Formula, Space group, Case, Theory, Remark, Result
ordered Hf0.5Zr0.5O2, "Pc, monoclinic", "point defect Mg_{Hf}, polar orthorhombic phase, Hf and Zr in alternate (001) planes, charge -2, atom: Zr with 7 O at 1.98 to 2.28 Å, 3.6 Å from the defect", r²SCAN ΔSCF, "such values missed their lab check, which had only other elements", "Zr 3d core-level binding energy shift from the defect-free crystal -0.45 eV; initial-state component of the zirconium 3d XPS chemical shift, referenced to the defect-free host -0.46 eV; ΔE_B(Zr 3d) due to final-state effects (vs. the pristine host) 0.01 eV"
orthorhombic Hf0.5Zr0.5O2(100) on amorphous SiO2, -, Zr atom (bonded to 6 O at 2.01 to 2.53 Å; 2.0 Å from the defect's centre; 3.7 Å into the orthorhombic Hf0.5Zr0.5O2 from the interface) at an O vacancy (charge 0; 3.0 Å into the orthorhombic Hf0.5Zr0.5O2 from the interface) in a stack, HSE06 ΔSCF, atoms' shifts narrowly missed their lab check; one small model of the interface; the alloy is an ordered stand-in, core-level Zr 3d binding-energy shift (relative to the mean line inside the orthorhombic Hf0.5Zr0.5O2 without the defect) -1.47 eV
ZrO2 on Al2O3 (both amorphous), -, Zr atom (bonded to 5 O at 1.99 to 2.32 Å; 2.3 Å from the defect's centre; 2.0 Å into the amorphous ZrO2 from the interface) at an O vacancy (charge +2; 3.1 Å into the amorphous ZrO2 from the interface) in a stack, r²SCAN ΔSCF on HSE06 geometries, atoms' shifts narrowly missed their lab check; one small model of the interface; includes a wider rearrangement of the stack, Zr 3d core-level shift relative to the same atom in the defect-free structure 0.71 eV
baddeleyite (zirconia), -, "point defect Sb_{Zr}, charge +1, atom: Zr with 7 O at 2.04 to 2.26 Å, 3.9 Å from the defect", PBEsol ΔSCF on r²SCAN geometries, "such values missed their lab check, which had only other elements", Zr 3d core-level binding energy shift from the defect-free crystal 0.31 eV
zircon (ZrSiO4), -, "H_{i}–H_{i}, charge 0, atom: Zr with 8 O at 2.14 to 2.28 Å and 2 H at 2.22 Å, 2.2 Å from the defect", HSE06 ΔSCF on r²SCAN geometries, "such values missed their lab check, which had only other elements", Zr 3d core-level binding energy shift from the defect-free crystal 0.14 eV